First-principles data

compound & symmetry & system & method & remark & gallium-69 contact hyperfine constant [MHz] & Ga-69 dipolar hyperfine constant A_dip (A∥ = A_iso + 2A_dip) [MHz] \\
\hline
wurtzite GaN & P63mc & Al on Ga's site next to Ca on Ga's site, charge 0, spin 1/2, about C1 symmetry, nucleus: Ga with 4 N at 1.92 to 1.98 Å, 1.98 Å from the atom with the most spin & r²SCAN on HSE06 geometries & the isotropic part lacks core polarization; in a test radical the isotropic part was over 25% off the all-electron value & -84.1 & -2.19 \\
beta-gallia & C2/m & Li_Ga–C_O pair, charge +1, spin 1/2, on the Ga site with 6 O at a mean 2.00 Å and the O site with 4 Ga at a mean 2.01 Å, about Cs symmetry, nucleus: Ga with 4 O at 1.82 to 1.90 Å, 2.94 Å from the atom with the most spin, mean of 2 alike & DD-PBE0 on HSE06 geometries & this charge is never the stable one; the isotropic part lacks core polarization & 129 & 6.44 \\